{"compound": "YTh3", "space_group": "Pm-3m", "method": "DFT (r2SCAN)", "net spin moment [μB per atom]": 0.00}
{"compound": "Se1 Te1 Zn2", "space_group": "P-4m2", "method": "r2SCAN+rVV10", "elastic shear modulus [GPa]": 27, "modulus of elasticity [GPa]": 70}
{"compound": "LiAsF6·3H2O", "space_group": "P6_3mc", "system": "(30-31) surface", "method": "r2SCAN+rVV10", "E_surf [J/m²]": 0.27}
{"compound": "F3 Li1 V1", "space_group": "R3c", "method": "r2SCAN+U", "phonon mean free path at 50% cumulative lattice thermal conductivity at room temperature (BTE, r2SCAN+U) [nm]": 11.1, "r2SCAN+U BTE 4ph share of heat-carrying phonon scattering at room temperature [%]": 25.0}
{"compound": "Ge1 Mg1 P2", "space_group": "I-42d", "method": "AMSET without the carriers' screening of phonons (r2SCAN's bands fitted to HSE06's, with spin-orbit coupling)", "μp at 900 K from AMSET [cm²/Vs]": 21, "maximum p-type power factor at 900 K from AMSET [μW/(cm K²)]": 23.7, "AMSET-predicted Seebeck coefficient α at nh = 10¹⁹ cm⁻³ and T = 900 K [μV/K]": 467, "p-type zT_max at 900 K for an assumed κ_lat": 1.13, "hole mobility μh at 900 K along the second-highest-mobility axis (AMSET) [cm²/Vs]": 20, "1/τ_POP (holes, pure crystal, 900 K) [per ps]": 98.0}
{"compound": "Ge1 S1 Y2", "space_group": "I4_1/amd", "method": "r2SCAN, at 300 K with vibrations", "phonon-corrected volume V at room temperature from the r2SCAN meta-GGA [Å^3/atom]": 23.76}
{"compound": "Ag1 Cd1 Ga1 Te3", "space_group": "I-42d", "system": "temperature: 300, grain: 20", "method": "Boltzmann equation in r2SCAN+rVV10", "orientation-averaged phonon thermal conductivity at room temperature from r²SCAN Boltzmann transport calculations [W m⁻¹ K⁻¹]": 1.54, "smallest principal value of the lattice thermal conductivity tensor at room temperature from the Boltzmann transport equation with r²SCAN [W m⁻¹ K⁻¹]": 1.41, "highest-to-lowest directional ratio of lattice thermal conductivity κl at room temperature obtained by solving the BTE with r2SCAN force constants": 1.14, "average phonon broadening relative to mode frequency at room temperature from the BTE with the r2SCAN functional [%]": 3.36, "off-diagonal share of the lattice thermal conductivity at room temperature from r2SCAN Boltzmann transport [%]": 9.30, "r²SCAN+rVV10 κl,avg at room temperature and grain size d = 20 nm [W m⁻¹ K⁻¹]": 0.576}
{"compound": "Ag1 Ga1 Mg2 Te4", "space_group": "I-42m", "method": "strained cells' stresses (r2SCAN)", "P-wave modulus M as provided to AMSET [GPa]": 61}
{"compound": "Pb1 Sn1 Te2", "space_group": "R-3m", "method": "DFT (r2SCAN)", "crystal density [g/cc]": 7.17, "energy relative to competing phases [meV atom⁻¹]": 6, "E_coh per atom [eV/atom]": 3.03}
{"compound": "Ca1 Cu6 Ge2", "space_group": "R-3m", "system": "(10-17) surface", "method": "DFT (r2SCAN)", "E_surf [J/m²]": 1.08}
{"compound": "β-ZrSi", "space_group": "Cmcm", "method": "phonons alone in r2SCAN, at 300 K", "electron λ_mfp (300 K, r2SCAN, any SOC correction applied) [nm]": 18.6, "phonon-limited electrical resistivity at room temperature [μΩ-cm]": 13.42, "observed": "ZrSi (orthorhombic): resistivity 49.4 μΩ cm"}
{"compound": "Cu1 P3 Si2", "space_group": "Cc", "method": "Boltzmann equation in r2SCAN", "highest-to-lowest directional ratio of lattice thermal conductivity κl at room temperature obtained by solving the BTE with r2SCAN force constants": 1.17, "smallest principal value of the lattice thermal conductivity tensor at room temperature from the Boltzmann transport equation with r²SCAN [W m⁻¹ K⁻¹]": 22.62, "average phonon broadening relative to mode frequency at room temperature from the BTE with the r2SCAN functional [%]": 0.64, "Tr(κL)/3 (r2SCAN, T = 300 K) [W m⁻¹ K⁻¹]": 24.58}